Computed values

Task: estimate the LAK on r²SCAN geometries result for an O atom (bonded to 1 In, 1 Ga and 1 Zn; 3.61 Å from the defect) at an O vacancy holding one H (charge +1; as H on metal; the missing O was bonded to 3 In and 1 Zn; nearest metals Zn at 2.0 Å, In at 2.0 Å, In at 2.7 Å, In at 3.1 Å and Ga at 3.3 Å) in amorphous InGaZnO4 (cooled at 3 K/ps) (remark: such values missed their lab check; a learned potential made the glass).
Answer: ¹⁷O quadrupolar coupling constant C_Q 5.01 MHz